Simulation summary

Ta(CH3)3Cl2(ads) → Ta(CH2)(CH3)2Cl2(ads) + H(ads) on Si-terminated TaSi2(10-12), N(CH3)2-precovered at 3.9 nm⁻², A = 1.53 nm² by RPBE//rev-vdW-DF2 (remark: the surface itself rearranges; the layer rearranges into a higher form than its reference, and a lower one may exist; getting through the layer probably has a higher barrier; the reactant is unbound in this method, so this means little) → activation barrier relative to the adsorbed reactant 4.21 eV
reaction AlH(N(CH3)2)* → AlH* + N(CH3)2* on Al-terminated D023-ZrAl3(110) by optB88-vdW//rev-vdW-DF2 (remark: the same calculation in rev-vdW-DF2 missed its lab check) → activation barrier relative to the adsorbed reactant 0.79 eV
SiCl2OCH3* → CH3O* + SiCl2* on the Si-terminated ZrSi2(021) surface (c < a < b) by rev-vdW-DF2 (remark: this method missed its lab check) → activation barrier relative to the adsorbed reactant 0.92 eV
reaction Ru(C6H6)(tmm)* → Ru(cyclo[CCHCHCHCHCH])(tmm)* + H* on Ru(0001) precovered with 7.5 NH per nm², 1.59 nm² cell, tmm: trimethylenemethane by rev-vdW-DF2 (remark: this method missed its lab check on clean surfaces' barriers; the layer has a lower arrangement that the search missed; the barrier may be too high, as the path starts above the reactants' lowest state) → activation barrier relative to the adsorbed reactant 0.64 eV, transition-state energy relative to that on the clean surface, both referenced to the gas phase 0.80 eV
the reaction Si3H8* → SiH3SiHSiH3* + H* on Ru/Si-terminated CsCl-type RuSi(110) precovered with 2.1 tmm per nm², 0.97 nm² cell, tmm: trimethylenemethane by RPBE//rev-vdW-DF2 (remark: an adsorbate has partly split; it may split as it lands; the barrier may be far too high, as the path may not begin at the reactant's lowest pose) → activation barrier relative to the adsorbed reactant 0.95 eV
reaction SiHCl3* → SiCl3* + H* on Si-terminated MnP-type RhSi(011) (axes b < a < c) precovered with 3.8 PF3 per nm², A = 1.58 nm² by RPBE//rev-vdW-DF2 (remark: the reactant is unbound in this method, so this means little) → activation barrier relative to the adsorbed reactant 1.14 eV
the reaction AlCpCl* → Al(Cp)* + Cl* on Al/Ru-terminated RuAl(110) by r2SCAN+rVV10//rev-vdW-DF2 (remark: the same calculation in rev-vdW-DF2 missed its lab check; an adsorbate's ring lies on the surface, and has nearly left its metal; the slab's lower magnetic state isn't used) → activation barrier relative to the adsorbed reactant 0.46 eV
reaction Ni(cyclo[CCHCHCHCH])(NO)* → Ni(NO)* + cyclo[CCHCHCHCH]* on Ni/Si-terminated NiSi(010) (axes b < a < c) by RPBE//rev-vdW-DF2 (remark: an adsorbate's ring lies on the surface, and has nearly left its metal) → activation barrier relative to the adsorbed reactant 0.05 eV
reaction Co(Me-amd)2* → Co(CH3NC(CH2)NCH3)(Me-amd)* + H* on Si-terminated CoSi2(111) precovered with 5.4 CH3 per nm², 1.49 nm² cell, Me-amd: N,N'-dimethylacetamidinate by optB88-vdW//rev-vdW-DF2 (remark: the same calculation in rev-vdW-DF2 missed its lab check on clean surfaces' barriers; the surface itself rearranges; an adsorbed state may be short-lived) → activation barrier relative to the adsorbed reactant 1.33 eV
Al(CH3)* → Al* + CH3* on the Al-terminated NiAl(100) surface by rev-vdW-DF2 (remark: this method missed its lab check; only an estimate, as no saddle converged) → activation barrier relative to the adsorbed reactant 0.78 eV
surface reaction CH3CHCHC_ads → CH2CHCHC_ads + H_ads on tetragonal MoSi2(110) terminated by both Mo and Si atoms by r2SCAN+rVV10//rev-vdW-DF2 (remark: the same calculation in rev-vdW-DF2 missed its lab check) → activation barrier relative to the adsorbed reactant 1.14 eV
reaction Ti(N(CH3)2)3(Cp)* → Ti(N(CH3)2)2(Cp)* + N(CH3)2* on Si-terminated C54-TiSi2(111) precovered with 7.7 CH3 per nm², A = 1.82 nm² by rev-vdW-DF2 (remark: this method missed its lab check on clean surfaces' barriers; the surface itself rearranges; an adsorbed state may be short-lived; the barrier may be too high, as the path starts above the reactants' lowest state; the layer rearranges into a higher form than its reference, and a lower one may exist) → activation barrier relative to the adsorbed reactant 2.18 eV
AlHF(a) → AlF(a) + H(a) on the Pt(111) facet by RPBE//rev-vdW-DF2 (remark: the saddle is mainly another motion than the bond's breaking) → activation barrier relative to the adsorbed reactant 0.05 eV
the reaction (CH3)2NNH2* → CH3N(CH2)NH2* + H* on Mo(110) precovered with 1.7 PhEt per nm², 1.75 nm² cell, PhEt: ethylbenzene by RPBE//rev-vdW-DF2 (remark: the search may have missed a lower arrangement of the layer; the reactant is unbound in this method, so this means little) → activation barrier relative to the adsorbed reactant 0.45 eV
reaction AlH2(N(CH3)3)* → AlH(N(CH3)3)* + H* on Al/Cu-terminated η2-CuAl(001) (axes b < c < a) by rev-vdW-DF2 (remark: this method missed its lab check) → activation barrier relative to the adsorbed reactant 0.66 eV
the reaction Ti(CH3NCH2)(N(CH3)2)2(Cp)* → Ti(N(CH3)2)2(Cp)* + CH3NCH2* on Si-terminated TiSi(210) (axes b < c < a) by optB88-vdW//rev-vdW-DF2 (remark: the same calculation in rev-vdW-DF2 missed its lab check; the barrier may be too low, as DFT didn't follow the whole path) → activation barrier relative to the adsorbed reactant 0.17 eV
HfSi(210) surface reaction CH2OH* → CHOH* + H* (Si-terminated slab, cell edges b < c < a) by RPBE//rev-vdW-DF2 → activation barrier relative to the adsorbed reactant 1.01 eV
elementary step CHCCHCHCHC* → CHCCH* + CHCHC* on TiN(100) with mixed N/Ti termination by r2SCAN+rVV10//rev-vdW-DF2 (remark: the same calculation in rev-vdW-DF2 missed its lab check) → activation barrier relative to the adsorbed reactant 1.49 eV
the reaction HfNI* → HfI* + N* on Hf/N-terminated HfN(100) by r2SCAN+rVV10//rev-vdW-DF2 (remark: the same calculation in rev-vdW-DF2 missed its lab check) → activation barrier relative to the adsorbed reactant 3.62 eV
Si3H8(ad) → SiH3SiHSiH3(ad) + H(ad) on Co/Si-terminated CoSi(100) precovered with CO at 3.4 × 10¹⁴ cm⁻², A = 1.17 nm² by r2SCAN+rVV10//rev-vdW-DF2 (remark: the same calculation in rev-vdW-DF2 missed its lab check on clean surfaces' barriers; it may split as it lands; the barrier may be too low, as DFT didn't follow the whole path; the slab's lower magnetic state isn't used) → activation barrier relative to the adsorbed reactant 0.19 eV
formation of Al(CH3)2* and H* from AlH(CH3)2* on the Al/Rh-terminated RhAl(110) slab at an initial coverage of 15.8 Rh* per nm², A = 1.01 nm² by rev-vdW-DF2 (remark: this method missed its lab check on clean surfaces' barriers; a bond is so stretched that an adsorbate may be little more than its pieces; a pose with a barely broken bond is lower; an adsorbed state may be short-lived; it may split as it lands; the top lies below the separated reactants or products) → activation barrier relative to the adsorbed reactant 0.03 eV
the reaction Rh(acac)(cod)* → Rh(cyclo[CCH2CH2CHCHCH2CH2CH])(acac)* + H* on Rh(211) precovered with 1.1 acac per nm², 1.78 nm² cell, acac: acetylacetonate, cod: 1,5-cyclooctadiene by optB88-vdW//rev-vdW-DF2 (remark: the same calculation in rev-vdW-DF2 missed its lab check on clean surfaces' barriers) → activation barrier relative to the adsorbed reactant 0.30 eV, transition-state energy referenced to the vapour-phase reactant -3.26 eV
the reaction CH3CH2I* → CH2CH2I* + H* on Ir(111) precovered with 11.6 F per nm², 1.03 nm² cell by RPBE//rev-vdW-DF2 → activation barrier relative to the adsorbed reactant 1.55 eV, E_TS − E(separately adsorbed products) 0.87 eV, transition-state energy relative to that on the clean surface, both referenced to the gas phase 0.28 eV
reaction cyclo[CH2CH2CH2CH2CH]* → cyclo[CH2CH2CH2CHCH]* + H* on Al/Cu-terminated θ-CuAl2(101) by r2SCAN+rVV10//rev-vdW-DF2 (remark: the same calculation in rev-vdW-DF2 missed its lab check) → activation barrier relative to the adsorbed reactant 1.19 eV